DFT results

We ran r2SCAN+rVV10 on the reaction Si-O + H2 → Si-H + H-O of one molecule with one Si-O bond in Si44O66 model of amorphous SiOₓ with x = 1.5 (attack on Si bonded to 3 O and 1 Si at one representative 1.62 Å bond, leaving O bonded to 2 Si, 148° bond angle at that O) (remark: the glass is a bond-switching model) and found that its zero-point correction ΔE_ZPE for the intact molecule adjacent to the bond before reaction (vs. isolated molecule and pristine glass) is 0.09 eV, its ΔZPE‡ relative to the separated gas molecule and glass host is 0.13 eV and its ZPE correction to the reaction energy (from the gas-phase molecule and pristine glass) is 0.24 eV.
When the reaction Si-C + H2 → Si-H + H-C of one molecule with one Si-C bond in hydrogenated a-SiCN containing 21 atom % H (Si46N32C26H28 supercell) (single typical site: bond length 1.9 Å, Si under attack with 3 N and 1 C neighbors, departing C with 1 H and 3 Si neighbors and angles to the bond of 87°, 123° and 136°) is calculated with r2SCAN+rVV10 (remark: the glass is a bond-switching model; this glass's gap and easiest reactions may be those of defects), the zero-point correction ΔE_ZPE for the intact molecule adjacent to the bond before reaction (vs. isolated molecule and pristine glass) is 0.11 eV and the ZPE correction to the reaction energy (from the gas-phase molecule and pristine glass) is 0.31 eV.
When the reaction Si-C + HBr → Si-Br + H-C of one molecule with one Si-C bond in hydrogenated amorphous silicon carbide (SiC:H) with 42% H (modelled as Si40C44H60) (at one 1.9 Å bond picked for a low transition state, with the attacked Si bonded to 4 C, and the leaving C to 4 Si at angles of 84°, 104° and 136° to the bond) is calculated with r2SCAN+rVV10 (remark: the glass is a bond-switching model; the molecule is no longer intact at the start), the zero-point correction ΔE_ZPE for the intact molecule adjacent to the bond before reaction (vs. isolated molecule and pristine glass) is 0.08 eV.
We ran r2SCAN+rVV10 on the reaction Si-O + CH3OH → Si-OCH3 + H-O of one molecule with one Si-O bond in Si32C16O48H32 supercell representing OSG (SiCOH) with one CH2 bridge per three oxygen bridges (for a single site chosen for its low-energy product, bond length 1.64 Å, the Si under attack bound to 3 O and 1 C and the departing O to 2 Si at 135° to that bond) (remark: the glass is a bond-switching model) and found that its zero-point correction ΔE_ZPE for the intact molecule adjacent to the bond before reaction (vs. isolated molecule and pristine glass) is 0.07 eV, its ΔZPE‡ relative to the separated gas molecule and glass host is -0.05 eV and its ZPE correction to the reaction energy (from the gas-phase molecule and pristine glass) is 0.05 eV.
We ran r2SCAN+rVV10 on the reaction Ge-S + H2 → Ge-H + H-S of one molecule with one Ge-S bond in a-GeS2 (single typical site: bond length 2.26 Å, Ge under attack with 4 S neighbors, departing S with 2 Ge neighbors and a bond angle of 83°) (remark: a learned potential made the glass) and found that its zero-point correction ΔE_ZPE for the intact molecule adjacent to the bond before reaction (vs. isolated molecule and pristine glass) is 0.04 eV, its ΔZPE‡ relative to the separated gas molecule and glass host is 0.09 eV and its ZPE correction to the reaction energy (from the gas-phase molecule and pristine glass) is 0.16 eV.
We ran r2SCAN+rVV10 on the reaction Si-O + HCl → Si-Cl + H-O of one molecule with one Si-O bond in a-Si4O5N2 (scission of a representative 1.64 Å bond, with 3 O and 1 N around the attacked silicon and 2 Si subtending 117° at the leaving oxygen) (remark: a learned potential made the glass) and found that its zero-point correction ΔE_ZPE for the intact molecule adjacent to the bond before reaction (vs. isolated molecule and pristine glass) is 0.07 eV, its ΔZPE‡ relative to the separated gas molecule and glass host is 0.05 eV and its ZPE correction to the reaction energy (from the gas-phase molecule and pristine glass) is 0.15 eV.
We ran r2SCAN+rVV10 on the reaction Ge-Se + NH3 → Ge-NH2 + H-Se of one molecule with one Ge-Se bond in a-GeSe2 (single typical site: bond length 2.38 Å, Ge under attack with 4 Se neighbors, departing Se with 2 Ge neighbors and a bond angle of 80°) (remark: a learned potential made the glass) and found that its zero-point correction ΔE_ZPE for the intact molecule adjacent to the bond before reaction (vs. isolated molecule and pristine glass) is 0.04 eV and its ZPE correction to the reaction energy (from the gas-phase molecule and pristine glass) is -0.02 eV.
We ran r2SCAN+rVV10 on the reaction Si-N + H2S → Si-SH + H-N of one molecule with one Si-N bond in amorphous SiOCN with 11 at.% H (Si40O40N18C10H14 model) (at one 1.74 Å bond picked for a low transition state, with the attacked Si bonded to 1 O, 1 N and 2 C, and the leaving N to 1 H and 2 Si at angles of 113° and 121° to the bond) (remark: the glass is a bond-switching model) and found that its zero-point correction ΔE_ZPE for the intact molecule adjacent to the bond before reaction (vs. isolated molecule and pristine glass) is 0.08 eV.
When the reaction Al-O + H2 → Al-H + H-O of one molecule with one Al-O bond in a-Al3O3N (at one 1.78 Å bond picked for a low product, with the attacked Al bonded to 4 O and 1 N, and the leaving O to 3 Al at angles of 131° and 134° to the bond) is calculated with r2SCAN+rVV10 (remark: a learned potential made the glass), the zero-point correction ΔE_ZPE for the intact molecule adjacent to the bond before reaction (vs. isolated molecule and pristine glass) is 0.20 eV.
We ran r2SCAN+rVV10 on the reaction Ge-Ge + CH3OH → Ge-OCH3 + H-Ge of one molecule with one Ge-Ge bond in amorphous GeSe (at one 2.52 Å bond picked for a low transition state and for a low product, with the attacked Ge bonded to 3 Se and 1 Ge, and the leaving Ge to 2 Se and 2 Ge at angles of 96°, 102° and 140° to the bond) (remark: a learned potential made the glass) and found that its zero-point correction ΔE_ZPE for the intact molecule adjacent to the bond before reaction (vs. isolated molecule and pristine glass) is 0.05 eV and its ZPE correction to the reaction energy (from the gas-phase molecule and pristine glass) is -0.04 eV.